{"formula": "monoclinic Ca2La2O2S3", "sg": "C2/m", "xc": "HISS", "calculated lowest direct bandgap [eV]": 3.796}
{"formula": "monoclinic Ga2In2S3Se", "sg": "Cm", "case": "+1% biaxial strain in the (100) plane", "xc": "optB88-vdW", "calculated lowest direct bandgap [eV]": 0.718}
{"formula": "rhombohedral H4SeY2", "sg": "R-3m", "case": "on the lattice of Y2SH4", "xc": "HSEsol", "calculated lowest direct bandgap [eV]": 2.012}
{"formula": "Si2N2O", "sg": "Cmc21", "case": "-0.8% biaxial strain in the (100) plane", "xc": "WC", "calculated lowest direct bandgap [eV]": 5.256}